Within HISS, Al on Hf's site near the interface of amorphous HfO2 on amorphous InGaZn4O7 (1.0 Å into the amorphous HfO2 from interface 1, at a site bonded to 5 O) (remark: one site in one model; involves a charge at which the stack's own anions bond to each other; not converged with the cell's size; the same calculation in HSE06 missed its lab check) is found to have an effective correlation energy U (charge 0) of -0.79 eV.

Within r²SCAN, H interstitial near the interface between Al2O3 and In-terminated InAs(001) (7.1 Å into the InAs from interface 1, the upper cation-terminated (001) face of InAs against Al2O3, bonded to 1 As at charge +1, bonded to 1 In at charge -1) (remark: one site in one model; its depth differs with its charge; the same calculation in HSE06 missed its lab check) is found to have an effective correlation energy U (charge 0) of -0.81 eV.

Within HISS, vacant O site near the junction of HfO2 with the (001) surface of Ge (0.4 Å into the amorphous HfO2 from interface 1, the upper (001) face of Ge against HfO2, at a site bonded to 2 Ge + 1 Hf) (remark: one site in one model; includes a wider rearrangement of the stack; the carrier is trapped on other atoms nearby; the same calculation in HSE06 missed its lab check) is found to have an effective correlation energy U (charge 0) of 1.74 eV.

Within HISS, V_O near the interfaces of SiO2 on polar-terminated Al0.25Ga0.75N (5.8 Å into amorphous SiO2 from interface 2 (N face, (000-1), of Al0.25Ga0.75N), site bonded to 2 Si) (remark: one site in one model; a nearby site is lower; a lower state of another sort isn't counted; not converged with the cell's size; the same calculation in HSE06 missed its lab check) is found to have an effective correlation energy U (charge +1) of -0.24 eV.